Simulation summary

gas-phase dissociative electron attachment e⁻ + BCl2(OtBu) → BCl(OtBu) + Cl⁻ by CCSD(T)//ωB97X-D3(BJ) (remark: not checked against measurements) => thermochemical threshold at 0 K 1.52 eV
gas-phase dissociative ionization e⁻ + MnCp(CO)2(CNMe) → MnCp(CO)2 + CNMe⁺ + 2 e⁻, CNMe: methyl isocyanide by ωB97M-V//ωB97X-D3(BJ) (remark: the double hybrid and the other functionals disagree; a ground state's spin is unsure) => thermochemical threshold at 0 K 13.24 eV
gas-phase ion-pair formation e⁻ + Mo(CO)5(NMe3) → Mo(CO)5⁻ + NMe3⁺ + e⁻ by ωB97M-V//ωB97X-D3(BJ) (remark: not checked against measurements) => thermochemical threshold at 0 K 7.25 eV
gas-phase ion-pair formation e⁻ + C5Me5H → C9H13⁺ (SMILES CC1=C(C)C(C)=C(C)[CH]1) + CH3⁻ + e⁻, parent molecule: pentamethylcyclopentadiene by CCSD(T)//ωB97X-D3(BJ) (remark: not checked against measurements; a ground state's spin is unsure) => thermochemical threshold at 0 K 10.15 eV
the gas-phase dissociative ionization e⁻ + SiCl3(hfac) → SiCl2(hfac)⁺ + Cl + 2 e⁻, hfac: hexafluoroacetylacetonato by B2GP-PLYP-D3(BJ)//ωB97X-D3(BJ) (remark: not checked against measurements) => thermochemical threshold at 0 K 10.07 eV
gas-phase dissociative electron attachment e⁻ + ScCl2(NEtMe) → ScCl2 + NEtMe⁻ by CCSD(T)//ωB97X-D3(BJ) (remark: not checked against measurements) => thermochemical threshold at 0 K 3.67 eV
the gas-phase dissociative ionization e⁻ + TaCl4(SMe) → TaCl3(SMe) + Cl⁺ + 2 e⁻ by CCSD(T)//ωB97X-D3(BJ) (remark: not checked against measurements) => thermochemical threshold at 0 K 16.53 eV
the gas-phase dissociative electron attachment e⁻ + VH(NHMe)3 → V(NHMe)3⁻ + H by B2GP-PLYP-D3(BJ)//ωB97X-D3(BJ) (remark: not checked against measurements) => thermochemical threshold at 0 K 2.21 eV
the gas-phase dissociative ionization e⁻ + Cu(acac)(C2Me2) → Cu(acac)⁺ + MeC≡CMe + 2 e⁻, C2Me2: 2-butyne, acac: acetylacetonato by PBE0-D3(BJ)//ωB97X-D3(BJ) (remark: not checked against measurements; the double hybrid and the other functionals disagree) => thermochemical threshold at 0 K 9.17 eV
gas-phase ion-pair formation e⁻ + YCp2H → YCp2⁺ + H⁻ + e⁻ by B2GP-PLYP-D3(BJ)//ωB97X-D3(BJ) (remark: not checked against measurements) => thermochemical threshold at 0 K 7.34 eV
gas-phase dissociative electron attachment e⁻ + Ru(CO)(PMe3) → Ru(CO)⁻ + PMe3 by CCSD(T)//ωB97X-D3(BJ) (remark: not checked against measurements; some of this molecule's thresholds have a large triples correction; a ground state's spin is unsure; spin-contaminated) => thermochemical threshold at 0 K 0.73 eV
gas-phase dissociative electron attachment e⁻ + WCl5(NEt2) → WCl5 + NEt2⁻ by PBE0-D3(BJ)//ωB97X-D3(BJ) (remark: not checked against measurements) => thermochemical threshold at 0 K 1.50 eV
gas-phase ion-pair formation e⁻ + GeCl3(SMe) → GeCl2(SMe)⁺ + Cl⁻ + e⁻ by CCSD(T)//ωB97X-D3(BJ) (remark: not checked against measurements) => thermochemical threshold at 0 K 7.91 eV
gas-phase dissociative ionization e⁻ + InCl2(iPr-amd) → InCl(iPr-amd)⁺ + Cl + 2 e⁻, iPr-amd: N,N'-diisopropylacetamidinato by B2GP-PLYP-D3(BJ)//ωB97X-D3(BJ) (remark: not checked against measurements) => thermochemical threshold at 0 K 10.24 eV
the gas-phase dissociative ionization e⁻ + MnCp(CO)(PH3) → Mn(CO)(PH3) + Cp⁺ + 2 e⁻ by B2GP-PLYP-D3(BJ)//ωB97X-D3(BJ) (remark: not checked against measurements; a ground state's spin is unsure; spin-contaminated) => thermochemical threshold at 0 K 11.95 eV
gas-phase dissociative ionization e⁻ + PMe2(tBu) → PMe2⁺ + tBu + 2 e⁻ by PBE0-D3(BJ)//ωB97X-D3(BJ) (remark: not checked against measurements) => thermochemical threshold at 0 K 10.58 eV
the gas-phase dissociative electron attachment e⁻ + AlF3(PMe3) → AlF2(PMe3) + F⁻ by CCSD(T)//ωB97X-D3(BJ) (remark: not checked against measurements) => thermochemical threshold at 0 K 3.80 eV
ion-pair process e⁻ + Fe(CO)4(N2) → [Fe(CO)4]⁻ + [N2]⁺ + e⁻ (gas phase) by PBE0-D3(BJ)//ωB97X-D3(BJ) (remark: not checked against measurements; the double hybrid and the other functionals disagree) => thermochemical threshold at 0 K 14.02 eV
gas-phase dissociative ionization e⁻ + SiCl2(NHtBu) → SiCl2 + NHtBu⁺ (rearranged) + 2 e⁻ by CCSD(T)//ωB97X-D3(BJ) (remark: not checked against measurements) => thermochemical threshold at 0 K 7.59 eV
gas-phase dissociative electron attachment e⁻ + SbH2(NHtBu) → SbH2⁻ + NHtBu by r2SCAN-D4//ωB97X-D3(BJ) (remark: not checked against measurements) => thermochemical threshold at 0 K 0.83 eV
gas-phase dissociative ionization e⁻ + Sn(allyl)2 → Sn(allyl) + allyl⁺ + 2 e⁻ by CCSD(T)//ωB97X-D3(BJ) (remark: not checked against measurements) => thermochemical threshold at 0 K 9.97 eV
gas-phase dissociative ionization e⁻ + FeCpMe(CO)2 → FeMe(CO)2 + Cp⁺ + 2 e⁻ by B2GP-PLYP-D3(BJ)//ωB97X-D3(BJ) (remark: not checked against measurements; the double hybrid and the other functionals disagree; a ground state's spin is unsure; spin-contaminated) => thermochemical threshold at 0 K 12.93 eV
the gas-phase dissociative ionization e⁻ + Y(OAc)3 → Y(OAc)2 + OAc⁺ (rearranged) + 2 e⁻ by r2SCAN-D4//ωB97X-D3(BJ) (remark: not checked against measurements) => thermochemical threshold at 0 K 13.73 eV
gas-phase ion-pair formation e⁻ + PMe2(NEtMe) → PMe(NEtMe)⁺ + CH3⁻ + e⁻ by CCSD(T)//ωB97X-D3(BJ) (remark: not checked against measurements) => thermochemical threshold at 0 K 8.97 eV
gas-phase dissociative ionization e⁻ + Sc(SMe)3 → Sc(SMe)2 + SMe⁺ (rearranged) + 2 e⁻ by r2SCAN-D4//ωB97X-D3(BJ) (remark: not checked against measurements) => thermochemical threshold at 0 K 11.76 eV
Mn(CO)3⁻ + OH channel of dissociative attachment to Mn(OH)(CO)3 in the gas phase by CCSD(T)//ωB97X-D3(BJ) (remark: not checked against measurements; some of this molecule's thresholds have a large triples correction; a ground state's spin is unsure) => thermochemical threshold at 0 K 3.44 eV
[M − acac]⁺ EI channel of gas-phase PtF(acac), e⁻ + PtF(acac) → PtF⁺ + acac + 2 e⁻, acac: acetylacetonato by r2SCAN-D4//ωB97X-D3(BJ) (remark: not checked against measurements; includes a large, rough spin-orbit shift; a ground state's spin is unsure) => thermochemical threshold at 0 K 13.97 eV
the gas-phase dissociative ionization e⁻ + MgH(NiPr2) → MgH⁺ + NiPr2 + 2 e⁻ by B2GP-PLYP-D3(BJ)//ωB97X-D3(BJ) (remark: not checked against measurements) => thermochemical threshold at 0 K 10.09 eV
gas-phase ion-pair formation e⁻ + V(O)Et3 → V(O)Et2⁻ (rearranged) + C2H5⁺ + e⁻ by PBE0-D3(BJ)//ωB97X-D3(BJ) (remark: not checked against measurements) => thermochemical threshold at 0 K 8.96 eV
gas-phase ion-pair formation e⁻ + SbH2(NHtBu) → SbH(NHtBu)⁺ + H⁻ + e⁻ by CCSD(T)//ωB97X-D3(BJ) (remark: not checked against measurements) => thermochemical threshold at 0 K 8.58 eV
reaction SeCl(NiPr2)(g) + e⁻ → Se(NiPr2)(g) + Cl⁻(g) by CCSD(T)//ωB97X-D3(BJ) (remark: not checked against measurements) => thermochemical threshold at 0 K -1.03 eV
gas-phase ion-pair formation e⁻ + Te(NH2)(NHtBu) → Te(NH2)⁻ + NHtBu⁺ (rearranged) + e⁻ by r2SCAN-D4//ωB97X-D3(BJ) (remark: not checked against measurements) => thermochemical threshold at 0 K 5.47 eV